Calculated properties

Q: What does HSE give for ordered Hg$_{0.5}$Mg$_{0.5}$Se$_{0.75}$Te$_{0.25}$ (P-4m2) (under biaxial strain of -0.8% in the (100) plane) (remark: without LO-TO splitting)?
A: The maximum zone-center phonon frequency (no LO-TO splitting) is 294 1/cm.

Task: estimate the GGA-PBEsol result for Si4C3Ge (Pmm2) (at 12 GPa) (remark: without LO-TO splitting).
Answer: maximum zone-center phonon frequency (no LO-TO splitting) 867 1/cm

Task: estimate the DFT-LDA result for half-Heusler SnCoTa (F-43m) (remark: without LO-TO splitting).
Answer: maximum zone-center phonon frequency (no LO-TO splitting) 270 1/cm

Q: What does PET-OMat-S (machine-learned potential) give for Sn$_2$PtFeNb$_2$ (I-42d) (under biaxial strain of +1.5% in the (100) plane) (remark: without LO-TO splitting)?
A: The maximum zone-center phonon frequency (no LO-TO splitting) is 256 1/cm.